Calculations on PbGe (P6$_{3}$mc, hexagonal) (cell parameters taken from SnGe) with r²SCAN+SOC yield a density of states within about 0.2 eV of the Fermi energy of 0.079 states/eV per atom.
With PET-OMAD-S (machine-learned potential), we obtain for ordered Ga$_{0.4}$Al$_{0.6}$P$_{0.6}$Sb$_{0.4}$ (Imm2, orthorhombic) an enthalpy of formation of -0.29 eV/atom.
With PBEsol, we obtain for ordered Cs$_{0.5}$K$_{0.25}$Rb$_{0.25}$AuSe (Imm2, orthorhombic) a one-third of the trace of the high-frequency dielectric tensor of 4.879 and a directionally averaged long-wavelength refractive index of 2.209.
With PET-OMAD-S (machine-learned potential), we obtain for ZrGe (Cmcm, orthorhombic) (biaxially strained by -3% in the (001) plane) a softest optical mode frequency at q = 0 (negative if unstable) of 116.4 cm-1.
Calculations on TiHf$_{2}$SiO$_{8}$ (Cmm2, orthorhombic) with r²SCAN50 yield a calculated smallest direct gap of 7.302 eV.
With PBEsol, we obtain for Y2Ag2Te3Se (Cm) a reciprocal of the direction-averaged inverse hole effective mass of 0.319 m0, an arithmetic mean of the Voigt and Reuss shear moduli of 23.61 GPa, an isotropic Young's modulus in the Voigt–Reuss–Hill (VRH) scheme of 60.95 GPa, a maximum zone-centre phonon frequency ω$_{max}$ of the modelled cell of 186.7 cm-1, a ΔH$_{mix}$ relative to YAgSe$_{2}$ (P$\bar{4}$21m) and YAgTe$_{2}$ (P$\bar{4}$21m) of 5.787 meV atom⁻¹ and a ν$_{H}$ of 0.290.
Calculations on Sr2CuAgF8 (Fmmm) with LDA yield a magnetic moment per atom of 0.08 μB/atom.
With r2SCAN, we obtain for TaLaN$_{2}$O (Ima2, orthorhombic) a softest optical mode frequency at q = 0 (negative if unstable) of 46.62 cm-1, a one-third of the trace of the high-frequency dielectric tensor of 8.588 and a directionally averaged long-wavelength refractive index of 2.931.
With HSE06, we obtain for In$_{2}$Zn$_{2}$O$_{5}$ (R3m, rhombohedral) a calculated band gap E$_{g}$ of 2.47 eV. Measurements on In2Zn2O5 (phase not stated) find a band gap of 2.9 eV (3.6e+20 carriers per cm³).
With PBEsol+DMFT, we obtain for VMg$_{3}$O$_{4}$ (Cmmm, orthorhombic) (remark: not the ground state) a largest persistent d-electron local moment in the paramagnet of 2.912 Bohr magnetons and a max. d-shell μ$_{inst}$ of 2.986 Bohr magnetons.
Calculations on Zn$_{2}$BeMgO$_{4}$ (I$\bar{4}$2m, tetragonal) with QSGW yield a calculated smallest direct gap of 5.718 eV.
Calculations on Hg$_{2}$NiCo (P4/mmm, tetragonal) with TM (remark: not the ground state) yield a cell volume per atom of 15.2 A^3/atom.
Calculations on Cr3Si-type RhNb$_{3}$ with PBEsol yield a ν$_{H}$ of 0.315, a polycrystalline longitudinal sound velocity of 6.006 km s⁻¹, a polycrystalline shear wave velocity of 3.121 km s⁻¹ and an elastic-constant Debye temperature T$_{D}$ of 407.2 K.
Calculations on MnCuYGe$_{2}$ (I$\bar{4}$m2, tetragonal) (uniaxial [110] strain of +1.5%, laterally clamped) with HSE06 yield a magnetic moment per atom of 0.80 μB/atom.
With r2SCAN, we obtain for SnGe$_{7}$Si$_{4}$ (P1, triclinic) (biaxially strained by +0.8% in the (001) plane) (remark: without LO-TO splitting) an ω$_{max}$(Γ) of 460 cm-1.
With r2SCAN, we obtain for PtLaAsO$_{6}$ (P312, trigonal) (remark: doubtful) a m$_{e}$* of 1.85 m0.
Calculations on ordered Zn$_{0.5}$Cd$_{0.5}$Ge$_{0.5}$Si$_{0.5}$As$_{2}$ (I$\bar{4}$, tetragonal) with LDA yield an enthalpy of formation of -0.06 eV/atom.
With r2SCAN, we obtain for NbRb$_{3}$Se$_{3}$Te (R3m, rhombohedral) a reciprocal of the direction-averaged inverse hole effective mass of 2.430 m0.
With r2SCAN, we obtain for Ga5P4As (Imm2) an enthalpy of formation of -0.50 eV/atom.
Calculations on Cd3ZnS2Se2 (R3m) with PET-OMat-S (machine-learned potential) (remark: without LO-TO splitting) yield an ω$_{max}$(Γ) of 296 cm-1.
Calculations on GaBi$_{3}$P$_{4}$ (Pm, monoclinic) with r²SCAN+SOC yield a density of states within about 0.2 eV of the Fermi energy of 0.222 states/eV per atom.
Calculations on CaB$_{2}$C$_{2}$ (Pnnm, orthorhombic) with LDA (remark: doubtful: it includes the strain energy of another functional's geometry) yield an enthalpy of formation of -0.25 eV/atom.
With PBEsol, we obtain for epsilon-InAu$_{3}$ (under biaxial strain of +1.5% in the (001) plane, other dimensions fixed) (remark: doubtful) an energy relative to the unstrained structure of 7.553 meV atom⁻¹.
Calculations on Y2Cu3In (Cm) with r²SCAN+SOC yield a cell volume per atom of 19.5 A^3/atom.